r2SCAN gives IrPtNi$_{2}$Al$_{4}$ (I4mm) (ε_[110] = +3%, uniaxial) an average lateral strain of -1.346 %.
r2SCAN gives PbSn$_{2}$S$_{3}$ (P$\bar{3}$m1) (ε_[1$\bar{1}$00] = -1.5%, uniaxial) an average lateral strain of 0.460 %.
HSE06+D3 gives Hf$_{4}$SnS$_{3}$Se$_{7}$ (P3m1) (ε_[1$\bar{1}$00] = +1.6%, uniaxial) an average lateral strain of -0.283 %.
r2SCAN gives Ta$_{2}$N (P$\bar{3}$1m) (ε_[1$\bar{1}$00] = +1.2%, uniaxial) an average lateral strain of -0.333 %.